Simulation summary

formula; system; theory; remark; bond dissociation energy (BDE) at 0 K [eV]
the gas-phase dissociation CoCp(PH3) → CoCp + PH3; -; r2SCAN-D4//ωB97X-D3(BJ); not checked against measurements; 1.90
dissociation of ZnBr2 into ZnBr and Br in the gas phase; -; r2SCAN-D4//ωB97X-D3(BJ); not checked against measurements; 3.83
the gas-phase dissociation Ru(C4H6)(CO) → Ru(CO) + 1,3-C4H6; ligand: butadiene; r2SCAN-D4//ωB97X-D3(BJ); not checked against measurements; 2.68
dissociation of MgHCl into MgH and Cl in the gas phase; -; CCSD(T)//ωB97X-D3(BJ); not checked against measurements; 4.89
the gas-phase dissociation SeCl(NHMe) → SeCl + NHMe; -; B2GP-PLYP-D3(BJ)//ωB97X-D3(BJ); not checked against measurements; 2.48
removal of CO from gaseous MnI(CO)2 to leave MnI(CO); -; B2GP-PLYP-D3(BJ)//ωB97X-D3(BJ); "not checked against measurements; spin-contaminated"; 0.75
dissociation of PO2I into PO2 and I in the gas phase; -; B2GP-PLYP-D3(BJ)//ωB97X-D3(BJ); not checked against measurements; 2.15
gas-phase dissociation TiCpCl2 → TiCl2 + Cp; -; r2SCAN-D4//ωB97X-D3(BJ); not checked against measurements; 4.05
the gas-phase dissociation Nb(NtBu)H2 → Nb(NtBu)H + H; -; CCSD(T)//ωB97X-D3(BJ); "not checked against measurements; some of this molecule's thresholds have a large triples correction"; 3.02
gas-phase dissociation BH(NEtMe) → BH + NEtMe; -; PBE0-D3(BJ)//ωB97X-D3(BJ); not checked against measurements; 4.86
dissociation of CFBr2I into CBr2I and F in the gas phase; -; CCSD(T)//ωB97X-D3(BJ); not checked against measurements; 4.33
dissociation of TaClBr into TaCl and Br in the gas phase; -; B2GP-PLYP-D3(BJ)//ωB97X-D3(BJ); "not checked against measurements; includes a large, rough spin-orbit shift; a ground state's spin is unsure; spin-contaminated"; 4.52
the gas-phase dissociation BMe(OiPr) → B(OiPr) + CH3; -; B2GP-PLYP-D3(BJ)//ωB97X-D3(BJ); not checked against measurements; 2.38
dissociation of SnH2Cl into SnH2 and Cl in the gas phase; -; PBE0-D3(BJ)//ωB97X-D3(BJ); not checked against measurements; 2.92
the gas-phase dissociation WOCl4(OMe2) → WOCl3(OMe2) + Cl; -; PBE0-D3(BJ)//ωB97X-D3(BJ); not checked against measurements; 2.63
the gas-phase dissociation SiMe(OH)3 → SiMe(OH)2 + OH; -; r2SCAN-D4//ωB97X-D3(BJ); not checked against measurements; 5.56